Calculated properties

Ta2V3C5 (No. 187) / SevenNet-l3i5 (machine-learned potential) / elastic stiffness coefficient c44: 94.64 GPa